{"compound": "monoclinic PtGe2", "space_group": "P2_1/c", "method": "r2SCAN+SOC", "remark": "doubtful: it includes the strain energy of another functional's geometry", "formation energy from the elements [eV/atom]": -0.31}
{"compound": "trigonal V3Mo2Cr4", "space_group": "P-3m1", "method": "PBEsol", "mean atomic volume [Å³/atom]": 12.6}